Within r²SCAN+rVV10, KNpS3 [Pm-3m] is found to have a states at the Fermi level of 0.42 per eV per atom.
Within DFT (r2SCAN), Fe8Co2Si [C2/m] is found to have a states at the Fermi level of 0.46 per eV per atom.
RhIrAl2 [Fm-3m] was studied in DFT (r2SCAN), where its states at the Fermi level equals 0.29 per eV per atom.
Hg4I [C2/m] was studied in r²SCAN+rVV10, where its states at the Fermi level equals 0.22 per eV per atom.
Within DFT (r2SCAN), Lu3Ir3Ga8 [Immm] is found to have a states at the Fermi level of 0.41 per eV per atom.
HfFeCo2 [R-3m] was studied in DFT (r2SCAN), where its states at the Fermi level equals 0.84 per eV per atom.
Tb2Ni12P7 [P-6] was studied in DFT (r2SCAN), where its states at the Fermi level equals 0.47 per eV per atom.
IrOCl3 [P42/mnm] was studied in r²SCAN+rVV10, where its states at the Fermi level equals 0.49 per eV per atom.
Within DFT (r2SCAN), Hf3ZnGa3 [C2/m] is found to have a states at the Fermi level of 0.40 per eV per atom.
ordered Hf0.5Zr0.5PdCuGa [P-4m2] was studied in DFT (r2SCAN), where its states at the Fermi level equals 0.33 per eV per atom.
Na2YIrO6 [P21/c] was studied in DFT (r2SCAN), where its states at the Fermi level equals 0.44 per eV per atom.
BaY2Si6 [P6/mmm] was studied in DFT (r2SCAN), where its states at the Fermi level equals 0.48 per eV per atom.
Within DFT (r2SCAN), Ba7In4 [P-6m2] is found to have a states at the Fermi level of 0.61 per eV per atom.
Within DFT (r2SCAN), Ca2CuAuSb2 [Pm] is found to have a states at the Fermi level of 0.023 per eV per atom.
Within DFT (r2SCAN), FeRh4Pt [P4/mmm] is found to have a states at the Fermi level of 1.06 per eV per atom.
Within DFT (r2SCAN), BaCo2Al3 [Cmcm] is found to have a states at the Fermi level of 0.57 per eV per atom.
Within DFT (r2SCAN), Sc2Co3Ge5 [Cmc21] is found to have a states at the Fermi level of 0.45 per eV per atom.
Within r²SCAN+rVV10, AuIn2Te4 [P3m1] is found to have a states at the Fermi level of 0.27 per eV per atom.
Li2ZnSn [Fm-3m] was studied in DFT (r2SCAN), where its states at the Fermi level equals 0.27 per eV per atom.
Within DFT (r2SCAN), Ba2Pt2Zn [Immm] is found to have a states at the Fermi level of 0.59 per eV per atom.
Within DFT (r2SCAN), VFe2Pd6 [C2/m] is found to have a states at the Fermi level of 0.74 per eV per atom.
Ta3Ni7 [P-1] was studied in DFT (r2SCAN), where its states at the Fermi level equals 0.63 per eV per atom.
Within DFT (r2SCAN), Ti3MoNi [Cmcm] is found to have a states at the Fermi level of 0.82 per eV per atom.
Within DFT (r2SCAN), MgPd4GaAl2 [R-3m] is found to have a states at the Fermi level of 0.30 per eV per atom.
Within DFT (r2SCAN), Sc2Ag3In3 [Pmmm] is found to have a states at the Fermi level of 0.69 per eV per atom.
Within DFT (r2SCAN), LaAl [Pbcm] is found to have a states at the Fermi level of 0.30 per eV per atom.
FeRh2Zn [P4/mmm] was studied in DFT (r2SCAN), where its states at the Fermi level equals 0.35 per eV per atom.
Within DFT (r2SCAN), MoMnB3 [Cmcm] is found to have a states at the Fermi level of 0.32 per eV per atom.
Within r²SCAN+rVV10, Eu2PI [R-3m] is found to have a states at the Fermi level of 0.41 per eV per atom.
Within DFT (r2SCAN), Ti4SbN2S [P-6m2] is found to have a states at the Fermi level of 0.47 per eV per atom.
Within DFT (r2SCAN), Pt6Zn5Ga [Immm] is found to have a states at the Fermi level of 0.18 per eV per atom.
ordered Mg3In0.8Ga0.2 [P4/mmm] was studied in DFT (r2SCAN), where its states at the Fermi level equals 0.40 per eV per atom.